First-principles data

| Compound | Space group | Method | Result |
|---|---|---|---|
| LaYO3 | Cm | r²SCAN | net spin moment 0.00 μ_B/atom |
| Au3SBr | Pmma | DD-r2SCANH with spin-orbit coupling | calculated band gap 2.10 eV |